formula, symmetry, method, result
GeSi₂C₂Sn, "Imm2, orthorhombic", DFT (PBE), unit cell dimension a 3.212 Å; unit cell dimension b 3.592 Å; lattice parameter c 16.04 Å; volumetric mass density 4.874 g/cc; mean NN distance 2.032 Å
Pd₁₀LaNa, "P6/mmm, hexagonal", DFT (PBEsol), unit cell dimension a 5.278 Å; lattice parameter c 8.746 Å; volumetric mass density 9.650 g/cc; mean NN distance 2.716 Å